First-principles data

| Compound | Symmetry | Theory | Remark | Formation energy per atom [eV per atom] |
|---|---|---|---|---|
| HfNbTiN3 | P3m1 | SCAN | doubtful: it includes the strain energy of another functional's geometry | -1.65 |
| tetragonal Hg2SSe | P4/mmm | MACE-MPA-0 (machine-learned potential) | doubtful: it includes the strain energy of another functional's geometry | -0.01 |
| TaWSe2Te2 | P-6m2 | rev-vdW-DF2 | - | -0.43 |
| monoclinic Mg2GeSiO6 | Cc | MS2 | doubtful: it includes the strain energy of another functional's geometry | -2.46 |